Calculated properties

* rhombohedral Al3Ga3ScN7 [R3m], substitutional C impurity at the N site (CN) (site 4 of 7), 14.3% C doping: HSE06 calculated gap between filled and empty levels 0.000 eV
* tetragonal AlGa6As5Sb2 [I-4m2], neutral antisite As on the Sb sublattice (AsSb), supercell of 28 atoms: optB88-vdW calculated gap between filled and empty levels 0.128 eV
* triclinic In2AgPo3At [P1]: HISS+SOC (remark: doubtful) calculated gap between filled and empty levels 0.181 eV
* CsMnO6At [P312]: HSE06 calculated gap between filled and empty levels 2.068 eV, largest spin moment on one atom 2.912 μB
* monoclinic AlGa3In2Sb6 [Pm]: TM calculated gap between filled and empty levels 0.066 eV
* molybdenite (molybdenum(IV) sulfide) [P63/mmc], substitutional Cu impurity at the Mo site (CuMo), 12.5% Cu doping: HSE06+D3(BJ) (remark: doubtful: the moment doesn't fit the electron count, so bands are partly filled on this k-mesh) calculated gap between filled and empty levels 0.000 eV, net spin moment of the cell 2.5 μB, largest spin moment on one atom 0.326 μB
* triclinic ordered PbS0.625Se0.375 [P-1]: LDA calculated gap between filled and empty levels 0.133 eV
* orthorhombic ordered PbS0.75Se0.25 [Fmm2], neutral Se monovacancy (VSe), supercell of 32 atoms: r²SCAN calculated gap between filled and empty levels 0.000 eV
* triclinic In6NP2As3 [P1], neutral P monovacancy (VP) (site 1 of 2), supercell of 24 atoms: mBEEF calculated gap between filled and empty levels 0.000 eV
* cubic Al2Nb3C [P4132], substitutional Mn impurity at the Nb site (MnNb), 1 out of 12: HSE06 (remark: doubtful: the moment doesn't fit the electron count, so bands are partly filled on this k-mesh) calculated gap between filled and empty levels 0.000 eV, net spin moment of the cell 3 μB, largest spin moment on one atom 3.731 μB
* orthorhombic perovskite scandium orthoaluminate, substitutional C impurity at the O site (CO) (site 1 of 2), 8.33% C doping: DD-RSH-CAM calculated gap between filled and empty levels 2.976 eV, net spin moment of the cell 2 μB, largest spin moment on one atom 1.098 μB
* trigonal ordered ZnS0.25Te0.75 [P3m1], substitutional Au impurity at the Zn site (AuZn) (site 4 of 4), 1 out of 16: HSE06 calculated gap between filled and empty levels 0.000 eV
* In5AlAs4Sb2 [P1], neutral As-on-In antisite (site 1 of 5), 24-atom cell: PBEsol calculated gap between filled and empty levels 0.000 eV
* monoclinic Ge3Sb2Se2Te4 [Cm], neutral antisite Te on the Ge sublattice (TeGe) (site 2 of 3), supercell of 33 atoms: N12-SX calculated gap between filled and empty levels 0.000 eV
* SbP [R3m], neutral P vacancy, 32-atom cell: HSE06+D3(BJ) calculated gap between filled and empty levels 0.000 eV
* triclinic As2Te3 (arsenic(III) telluride) [P-1], substitutional Bi impurity at the Te site (BiTe) (6-fold site), 1 out of 21: SCAN+rVV10 calculated gap between filled and empty levels 0.000 eV
* AlB5P5As [Pm], neutral B vacancy (site 5 of 5), 24-atom cell: LDA calculated gap between filled and empty levels 0.000 eV
* InAl5N6 [P3m1], C substituting for N (site 2 of 6), 16.7% C: HSE06+D3(BJ) calculated gap between filled and empty levels 0.000 eV
* trigonal Al3Sc2YN6 [P-3m1]: TM calculated gap between filled and empty levels 0.078 eV
* hexagonal AlNaPH [P63mc], neutral P monovacancy (VP), supercell of 72 atoms: r2SCAN+D3(BJ) calculated gap between filled and empty levels 0.000 eV
* tetragonal SnIn2S [I-42d], substitutional Sb impurity at the Sn site (SbSn), 1 out of 8: HSE06 calculated gap between filled and empty levels 0.000 eV
* trigonal ZnHgCdSe3 [P3m1], substitutional Li impurity at the Zn site (LiZn) (site 1 of 2), 1 out of 6: SOGGA calculated gap between filled and empty levels 0.000 eV
* monoclinic AlGa7N6P2 [Cm]: SCAN+rVV10 calculated gap between filled and empty levels 0.137 eV
* trigonal SnTiS2Se2 [P3m1], substitutional P impurity at the Se site (PSe) (site 3 of 4), 1 out of 16: r2SCAN+D3(BJ) (remark: doubtful: the moment doesn't fit the electron count, so bands are partly filled on this k-mesh) calculated gap between filled and empty levels 0.000 eV